monoclinic Cu2HgSiTe3S [Cm] / phonons at Γ and the response to a field (r²SCAN+rVV10) / static relative permittivity supplied to AMSET: 16.4 / effective polar-mode energy E_po: 12 meV